First-principles data

Formula  Symmetry  System  Method  Ionization potential [eV]
Cd₂OS  Cm  (010) surface plane, 9.7 Å film  DFT-PBEsol  5.74